Calculations on a 2D sheet of SbVTe4 with HSE06 (remark: doubtful: differences from other cells or methods may come from unequal k-meshes, smearings or other settings) yield a magnetic moment of 0.23 μB per atom.
Calculations on Ru2CoNi [P4/mmm, No. 123] with PBE yield a magnetic moment of 0.54 μB per atom.
Calculations on Bi2Mn2Ga2O9 [Pbam, No. 55] with r2SCAN yield a magnetic moment of 0.00 μB per atom.
Calculations on FePtNi2 [Pmmm, No. 47] ((001) biaxial strain, ε = +1.2%) with LDA yield a magnetic moment of 1.03 μB per atom.
Calculations on La2RuMnO6 [Fm-3m] with PBE yield a magnetic moment of 0.40 μB per atom.
Calculations on MnIrAl2 [P4/mmm] with rVV10 yield a magnetic moment of 0.37 μB per atom.
Calculations on Ta2Fe2O6F [Imma, No. 74] with PBE+U yield a magnetic moment of 0.00 μB per atom.
Calculations on Co3Ag3Sn2 [Pmm2, No. 25] with SCAN yield a magnetic moment of 0.68 μB per atom.